Simulation summary

At the r²SCAN+D3(BJ) level, a sheet of alpha-SnO in P4/nmm (1 layer) shows an electron affinity χ of 2.37 eV. Measurements on SnO (P4/nmm) find an electron affinity of 3.8 eV (printed film about 4 nm thick, UPS).